DFT results

Formula & Symmetry & System & experiment & Method & Result \\
\hline
hafnium zirconium molybdenum nitride (HfZrMoN₃) & P3m1 & (0001) plane strained biaxially by -2.4% & - & LDA & a-axis lattice constant 2.958 Å; lattice constant c 16.51 Å; ρ 10.83 g/cm³; mean distance to the closest neighbouring atom 2.158 Å; minimum first-shell distance around Zr 2.196 Å; distance from Zr to its farthest first-shell neighbor 2.297 Å \\
Ga₂AlNSb₂ & I-4m2 & (110) plane strained biaxially by +2% & - & PBE & a-axis lattice constant 3.971 Å; lattice constant c 17.73 Å; ρ 5.041 g/cm³; mean distance to the closest neighbouring atom 2.406 Å; minimum first-shell distance around Sb 2.630 Å; distance from Sb to its farthest first-shell neighbor 2.682 Å \\
Nb₈C₃N₅ & Pmmm & (001) plane strained biaxially by +1% & - & PBE & a-axis lattice constant 3.166 Å; lattice parameter b 4.470 Å; lattice constant c 12.56 Å; ρ 7.934 g/cm³; mean distance to the closest neighbouring atom 2.206 Å; minimum first-shell distance around Nb 2.159 Å \\
intermetallic PdNi & R-3m & (0001) plane strained biaxially by -1.5% & - & PBE & a-axis lattice constant 2.659 Å; lattice constant c 12.85 Å; ρ 10.46 g/cm³; mean distance to the closest neighbouring atom 2.635 Å; minimum first-shell distance around Pd 2.635 Å; distance from Pd to its farthest first-shell neighbor 2.659 Å \\
iron cobalt boride (Fe₃CoB₄) & Pm & uniaxial strain ∥ [010]: +1.5% & - & PBE & a-axis lattice constant 3.957 Å; lattice parameter b 3.015 Å; lattice constant c 5.328 Å; ρ 7.047 g/cm³; mean distance to the closest neighbouring atom 1.964 Å; minimum first-shell distance around Co 2.094 Å \\
BiSbTe₃ & - & freestanding sheet & - & PBEsol & a-axis lattice constant 4.281 Å; mean distance to the closest neighbouring atom 3.033 Å; height difference Δz between the highest and lowest atoms 7.424 Å; minimum first-shell distance around Te 2.982 Å; distance from Te to its farthest first-shell neighbor 3.219 Å \\
intermetallic Zr₂Ni & I4/mcm & (001) plane strained biaxially by -2.4% & unstrained Zr2Ni (I4/mcm): density 7.234 g/cm³ (single crystal, 293 K); unstrained Zr2Ni (CuAl2 type, I4/mcm): a = 6.49, c = 5.27 Å & LDA & a-axis lattice constant 6.215 Å; lattice constant c 5.238 Å; ρ 7.917 g/cm³; mean distance to the closest neighbouring atom 2.652 Å; minimum first-shell distance around Zr 2.669 Å; distance from Zr to its farthest first-shell neighbor 3.315 Å \\
barium titanium vanadium sulfide (Ba₂TiVS₆) & P-3m1 & (11-20) plane strained biaxially by +1.5% & - & LDA & a-axis lattice constant 6.633 Å; lattice constant c 5.589 Å; ρ 4.467 g/cm³; mean distance to the closest neighbouring atom 2.534 Å; minimum first-shell distance around Ti 2.392 Å; distance from Ti to its farthest first-shell neighbor 2.403 Å \\
yttrium tantalum niobium oxide (Y₂TaNbO₈) & C2 & (001) plane strained biaxially by -2% & - & PBEsol & a-axis lattice constant 6.820 Å; lattice parameter b 10.68 Å; lattice constant c 5.050 Å; ρ 6.792 g/cm³; mean distance to the closest neighbouring atom 1.959 Å; minimum first-shell distance around Y 2.258 Å \\
Hf3Ge2 & P4/mbm & - & a = 7.06, c = 3.72 Å (U3Si2 type) & r2SCAN & a-axis lattice constant 7.115 Å; lattice constant c 3.702 Å; ρ 12.06 g/cm³; mean distance to the closest neighbouring atom 2.701 Å; minimum first-shell distance around Hf 2.729 Å; distance from Hf to its farthest first-shell neighbor 2.843 Å \\
iron monotelluride & - & freestanding sheet & - & PBE & a-axis lattice constant 3.619 Å; mean distance to the closest neighbouring atom 2.570 Å; height difference Δz between the highest and lowest atoms 3.681 Å \\
titanium molybdenum hydride (TiMoH) & Cm & (100) plane strained biaxially by -0.8% & - & PBE & a-axis lattice constant 4.850 Å; lattice parameter b 3.121 Å; lattice constant c 4.539 Å; ρ 7.040 g/cm³; mean distance to the closest neighbouring atom 1.861 Å; minimum first-shell distance around Ti 1.895 Å \\
intermetallic W₃Ni₂Al₄ & C222 & at 7.5 GPa & - & PBEsol & a-axis lattice constant 4.650 Å; lattice parameter b 7.961 Å; lattice constant c 6.599 Å; ρ 10.56 g/cm³; mean distance to the closest neighbouring atom 2.506 Å; minimum first-shell distance around W 2.478 Å \\
scandium orthoaluminate & R3c & (0001) plane strained biaxially by +2% & unstrained ScAlO3 (perovskite, Pnma): density 4.28 g/cm³ & PBE & a-axis lattice constant 5.214 Å; lattice constant c 13.14 Å; ρ 3.863 g/cm³; mean distance to the closest neighbouring atom 1.951 Å; minimum first-shell distance around Sc 2.104 Å; distance from Sc to its farthest first-shell neighbor 2.225 Å \\
Cd3Hg3Se2Te4 & P3m1 & - & - & PBE & a-axis lattice constant 4.604 Å; lattice constant c 22.51 Å; ρ 6.460 g/cm³; mean distance to the closest neighbouring atom 2.795 Å \\
intermetallic PrNi₂Bi₂ & P4/nmm & - & - & PBE & a-axis lattice constant 4.658 Å; lattice constant c 10.22 Å \\